| Compound | Symmetry | Case | Functional | Remark | Energy of substitution [eV] |
|---|---|---|---|---|---|
| Sc2C | P-3m1 | B substituting for C, 1 in 9 | TM | doubtful: it includes the strain energy of another functional's geometry | 1.49 |
| Zr₂TiSi₂ | P4/mbm | point defect Sc_{Ti}, substitution level 1/6 | optB88-vdW | doubtful: it includes the strain energy of another functional's geometry | 0.03 |
| Cu₂CdSiS₂Se₂ | C2 | point defect Sb_{Cd}, substitution level 1/4 | DFT-r2SCAN | - | 2.68 |
| chalcopyrite zinc germanium arsenide | - | point defect Ga_{Ge}, substitution level 1/10 | r2SCAN+D3(BJ) | doubtful | -0.30 |